Simulation summary

compound, case, theory, remark, result
non-crystalline InGaZnO4, "Ga atom (bonded to 4 O; 3.30 Å from the defect) at an O vacancy (charge +2; the missing O was bonded to 3 In and 1 Ga; nearest metals In at 2.1 Å, Ga at 2.3 Å, In at 2.5 Å, In at 3.0 Å and Ga at 3.3 Å)", r2SCAN meta-GGA, such values missed their lab check; a learned potential made the glass; includes a lasting rearrangement of the glass, gallium-71 quadrupolar coupling C_Q 24.2 MHz; quadrupolar asymmetry parameter ηQ 0.46
amorphous gallium zinc oxide with an atomic Ga:Zn ratio of 5:1, "Ga atom (bonded to 4 O; 3.32 Å from the defect) at an O vacancy (charge 0; the missing O was bonded to 2 Ga and 2 Zn; nearest metals Ga at 1.5 Å, Ga at 1.7 Å, Zn at 2.5 Å, Zn at 2.6 Å and Ga at 3.3 Å)", r2SCAN meta-GGA, such values missed their lab check; a learned potential made the glass, gallium-71 quadrupolar coupling C_Q 19.6 MHz; quadrupolar asymmetry parameter ηQ 0.21
amorphous In-Ga-Zn oxide (In:Ga:Zn = 1:3:2), "Ga atom (bonded to 4 O; 2.39 Å from the defect) at an O vacancy holding two H (charge +2; as one H on metal and a hydroxyl; the missing O was bonded to 2 Ga and 1 Zn; nearest metals Ga at 1.9 Å, Ga at 2.0 Å, Zn at 2.9 Å, Ga at 3.3 Å and Ga at 3.3 Å)", r2SCAN meta-GGA, such values missed their lab check; a learned potential made the glass, gallium-71 quadrupolar coupling C_Q 15.0 MHz; quadrupolar asymmetry parameter ηQ 0.34
a-In–Ga–Zn–O with cation ratio In:Ga:Zn = 2:1:1, "Ga atom (bonded to 5 O; to 4 O without the defect; 2.38 Å from the defect) at interstitial H (charge +1; as a hydroxyl; nearest metals Ga at 2.4 Å, In at 2.7 Å, In at 2.8 Å, Ga at 2.9 Å and Zn at 3.0 Å)", HSE06 on r2SCAN geometries, such values missed their lab check; a learned potential made the glass, gallium-71 quadrupolar coupling C_Q -16.0 MHz
amorphous indium gallium oxide with an atomic In:Ga ratio of 1:5, "Ga atom (bonded to 6 O; 3.35 Å from the defect) at interstitial H (charge +1; as a hydroxyl; nearest metals In at 2.4 Å, Ga at 2.5 Å, In at 2.6 Å, Ga at 3.0 Å and Ga at 3.4 Å)", LAK on r2SCAN geometries, such values missed their lab check; a learned potential made the glass, gallium-71 quadrupolar coupling C_Q -10.9 MHz
non-crystalline Ga2O3, "Ga atom (bonded to 6 O; 3.47 Å from the defect) at an O vacancy holding one H (charge -1; as H on metal; the missing O was bonded to 3 Ga; nearest metals Ga at 1.3 Å, Ga at 1.6 Å, Ga at 2.6 Å, Ga at 3.5 Å and Ga at 3.5 Å)", r2SCAN meta-GGA, "such values missed their lab check; a learned potential made the glass; metals trap two of the electrons, and in HSE06 such forms are almost never as stable as charge +1", gallium-71 quadrupolar coupling C_Q -7.5 MHz; quadrupolar asymmetry parameter ηQ 0.59
amorphous In-Ga-Zn oxide (In:Ga:Zn = 1:1:4), "Ga atom (with a share of the trapped electrons; neighbours O at 1.86, 1.89 and 1.90 Å; nearest metal Zn at 2.66 Å; 1.41 Å from the defect) at an O vacancy (charge 0; the missing O was bonded to 2 Ga and 1 Zn; nearest metals Ga at 1.4 Å, Ga at 1.6 Å, Zn at 1.7 Å, Ga at 3.1 Å and Ga at 3.5 Å)", HSE06 on r2SCAN geometries, such values missed their lab check; a learned potential made the glass, gallium-71 quadrupolar coupling C_Q 11.4 MHz; quadrupolar asymmetry parameter ηQ 0.44
a-In–Ga–Zn–O with cation ratio In:Ga:Zn = 2:2:1, "Ga atom (bonded to 4 O; 3.67 Å from the defect) at interstitial H (charge -1; as H on metal; nearest metals Zn at 1.8 Å, In at 1.8 Å, Ga at 2.5 Å, Ga at 3.1 Å and In at 3.2 Å)", HSE06 on r2SCAN geometries, such values missed their lab check; a learned potential made the glass; usually not the lowest form at this charge, gallium-71 quadrupolar coupling C_Q 14.2 MHz
a-In–Ga–Zn–O with cation ratio In:Ga:Zn = 2:1:2, "Ga atom (bonded to 4 O; to 5 O without the defect; 2.14 Å from the defect) at an O vacancy (charge +2; the missing O was bonded to 1 Ga and 3 Zn; nearest metals Ga at 2.1 Å, Zn at 2.2 Å, Zn at 2.3 Å, Zn at 2.7 Å and Zn at 3.2 Å)", LAK on r2SCAN geometries, such values missed their lab check; a learned potential made the glass; includes a lasting rearrangement of the glass, gallium-71 quadrupolar coupling C_Q -17.7 MHz
amorphous In-Ga-Zn oxide (In:Ga:Zn = 4:2:3), "Ga atom (neighbours O at 1.80, 1.84 and 1.93 Å; H at 1.58 Å; nearest metal Zn at 2.95 Å; 1.58 Å from the defect) at an O vacancy holding one H (charge +1; as H on metal; the missing O was bonded to 1 In, 1 Ga and 2 Zn; nearest metals Ga at 1.7 Å, Zn at 2.1 Å, In at 2.5 Å, Zn at 2.8 Å and Zn at 3.5 Å)", LAK on r2SCAN geometries, such values missed their lab check; a learned potential made the glass, gallium-71 quadrupolar coupling C_Q 22.9 MHz; quadrupolar asymmetry parameter ηQ 0.39
amorphous In-Ga-Zn oxide (In:Ga:Zn = 1:2:1), "Ga atom (bonded to 4 O; 3.54 Å from the defect) at an O vacancy (charge 0; the missing O was bonded to 1 In and 2 Ga; nearest metals In at 1.6 Å, Ga at 1.7 Å, Ga at 2.1 Å, Ga at 3.5 Å and Ga at 3.7 Å)", r2SCAN meta-GGA, such values missed their lab check; a learned potential made the glass, gallium-71 quadrupolar coupling C_Q 15.8 MHz; quadrupolar asymmetry parameter ηQ 0.68
amorphous In-Ga-Zn oxide (In:Ga:Zn = 1:1:2), "Ga atom (bonded to 4 O; 2.72 Å from the defect) at interstitial H (charge +1; as a hydroxyl; nearest metals Ga at 2.3 Å, Zn at 2.4 Å, Ga at 2.7 Å, Zn at 2.9 Å and Ga at 3.6 Å)", HSE06 on r2SCAN geometries, such values missed their lab check; a learned potential made the glass, gallium-71 quadrupolar coupling C_Q -17.2 MHz